Calculated properties

HSE gives the (11-20) BaZnSi surface in P6_3/mmc, #194 (6.4 Å film) (remark: doubtful: it includes the strain energy of another functional's geometry) a γ_surf of 0.84 J/m2.